formula & system & method & remark & trap energy ET − EV for the +5/+4 transition, with respect to the a-InGaZnO₄ valence band [eV] \\
\hline
N_O close to the interface of the a-SiO₂/a-InGaZnO₄ heterostructure, model no. 2 & distance from interface 1 into the amorphous InGaZnO₄: 1.5 Å & r²SCAN & one site in one model; a metastable level in HSE06; the glass itself may hold the carrier; the defect moves or rebonds away from this site; includes a wider rearrangement of the stack; an unsure charge correction; the same calculation in HSE06 missed its lab check & 0.76 \\